Calculated properties

With r²SCAN+rVV10 with HSE06 band edges, we obtain for I4/mmm KAgO(101) on P63/mmc WSe2(0001) an E_v(KAgO) - E_v(WSe2) of 0.333 eV and an E_c(KAgO) - E_c(WSe2) of 1.88 eV.

With r²SCAN+rVV10 with HSE06 band edges, we obtain for F-43m BeS(100) on F-43m ZnS(100), fit 2 an E_v(BeS) - E_v(ZnS) of -0.437 eV and an E_c(BeS) - E_c(ZnS) of 0.237 eV.

With r²SCAN+rVV10 with HSE06 band edges, we obtain for an orthorhombic YBO3(100)/hexagonal WSe2(0001) heterostructure an E_v(YBO3) - E_v(WSe2) of -1.79 eV and an E_c(YBO3) - E_c(WSe2) of 3.91 eV.

Calculations on a rhombohedral RbLaS2(0001)/rhombohedral Sb2Te3(0001) heterostructure with r²SCAN+rVV10 with HSE06 band edges yield an E_v(RbLaS2) - E_v(Sb2Te3) of 0.172 eV and an E_c(RbLaS2) - E_c(Sb2Te3) of 3.39 eV.

With r²SCAN+rVV10 with HSE06 band edges, we obtain for a monoclinic InNbO4(010)/α-GaF3(01-12) heterostructure an E_v(InNbO4) - E_v(GaF3) of 2.76 eV and an E_c(InNbO4) - E_c(GaF3) of -0.129 eV.

With r²SCAN+rVV10 with HSE06 band edges, we obtain for a rhombohedral double perovskite Ba2BiSbO6(11-20)/hexagonal WSe2(0001) heterostructure an E_v(Ba2BiSbO6) - E_v(WSe2) of -0.617 eV and an E_c(Ba2BiSbO6) - E_c(WSe2) of 0.669 eV.

Calculations on F-43m AlSb(110) on P42/mnm TiO2(110) with r²SCAN+rVV10 with HSE06 band edges yield an E_v(AlSb) - E_v(TiO2) of 2.53 eV and an E_c(AlSb) - E_c(TiO2) of 0.709 eV.

Calculations on Pca21 HfO2(110) on I-43d Bi4Si3O12(110) with r²SCAN+rVV10 with HSE06 band edges yield an E_v(HfO2) - E_v(Bi4Si3O12) of 0.391 eV and an E_c(HfO2) - E_c(Bi4Si3O12) of 1.60 eV.

Calculations on Pm-3m BaZrO3(110) on Fd-3m Ca2Ta2O7(110) with r²SCAN+rVV10 with HSE06 band edges yield an E_v(BaZrO3) - E_v(Ca2Ta2O7) of -0.381 eV and an E_c(BaZrO3) - E_c(Ca2Ta2O7) of 0.587 eV.

With r²SCAN+rVV10 with HSE06 band edges, we obtain for a tetragonal Sr2ZnN2(001)/cubic ScNiSb(100) heterostructure an E_v(Sr2ZnN2) - E_v(ScNiSb) of -0.457 eV and an E_c(Sr2ZnN2) - E_c(ScNiSb) of 0.804 eV.

With r²SCAN+rVV10 with HSE06 band edges, we obtain for a SiO2(001) [P4_12_12]/rhombohedral Al2O3(01-12) heterostructure an E_v(SiO2) - E_v(Al2O3) of -0.426 eV and an E_c(SiO2) - E_c(Al2O3) of -1.07 eV.

With r²SCAN+rVV10 with HSE06 band edges, we obtain for a cubic LiCl(100)/hexagonal MoTe2(0001) heterostructure, coincidence cell 2 an E_v(LiCl) - E_v(MoTe2) of -2.91 eV and an E_c(LiCl) - E_c(MoTe2) of 3.78 eV.

Calculations on a hexagonal BN(0001)/trigonal SrGeTeO6(11-22) heterostructure, coincidence cell 2 with r²SCAN+rVV10 with HSE06 band edges yield an E_v(BN) - E_v(SrGeTeO6) of 1.74 eV and an E_c(BN) - E_c(SrGeTeO6) of 2.01 eV.

With r²SCAN+rVV10 with HSE06 band edges, we obtain for a cubic ZnS(110)/antifluorite Na2O(110) heterostructure an E_v(ZnS) - E_v(Na2O) of 1.37 eV and an E_c(ZnS) - E_c(Na2O) of 1.18 eV.

Calculations on an orthorhombic CrSBr(001)/B1 LiF(100) heterostructure with r²SCAN+rVV10 with HSE06 band edges yield an E_v(CrSBr) - E_v(LiF) of 2.35 eV and an E_c(CrSBr) - E_c(LiF) of -7.76 eV.

Calculations on a rhombohedral MoS2(0001)/cubic Si(111) heterostructure, coincidence cell 2 with r²SCAN+rVV10 with HSE06 band edges yield an E_v(MoS2) - E_v(Si) of 0.00880 eV and an E_c(MoS2) - E_c(Si) of 0.304 eV.